Calculations on a (100) slab of Cu₂HgSnTeS₃ (Cm) with r2SCAN yield a surface energy of 0.3 J/m². Calculations on Co₂Ni₁₃ (P1̄) with PBEsol yield a net magnetic moment of 0.8 μB per atom. With r2SCAN, we obtain for CoNi₈Sn₂S₂ (I4̄m2) (remark: the magnetic order is undecided) a largest atomic moment of 1.66 μB, a magnetisation of 0.00 T, a size of the spin polarisation at Fermi level of 0.00 % and a lead of parallel spins over the best other order of -1 meV per magnetic atom. Calculations on NaMgGa₄ (Immm) with r2SCAN yield a net magnetic moment of 0.0 μB per atom. With the study of a defect (r2SCAN+rVV10, against HSE06's band edges), we obtain for a H interstitial defect in In₇AlAs₈ (F4̄3m) a defect's formation energy in mid-gap, under the growth that favours it of 1.64 eV. With r2SCAN, we obtain for Fe₇Al (P4/mmm) a largest atomic moment of 2.79 μB, a magnetisation of 2.17 T, a size of the spin polarisation at Fermi level of 37 % and a lead of parallel spins over the best other order of 94 meV per magnetic atom. Calculations on the (0001) surface of CoIr (P-6m2) with RPBE yield an adsorption energy of H by RPBE of -0.532 eV. Calculations on Ruddlesden-Popper Ba2SnO4 (I4/mmm) with HSE06 yield a computed least direct gap of 4.71 eV. Calculations on Pd₅CdS (P4/mmm) with r2SCAN yield a shear modulus of 44 GPa and a Young's modulus of 122 GPa. Calculations on Hf6CN5 (C2/m) with r2SCAN yield a volume of 12 Å³ per atom. Calculations on the (130) surface of Nb5S4 (I4/m) with r2SCAN yield a work function of 3.8 eV. With G0W0 from r2SCAN (with r2SCAN's spin-orbit coupling added), we obtain for MgCd2Te3 (I-4m2) a computed least direct gap by G0W0 with spin-orbit coupling of 2.19 eV and a computed excess of the least direct gap over the band gap by G0W0 with spin-orbit coupling of 0.00 eV.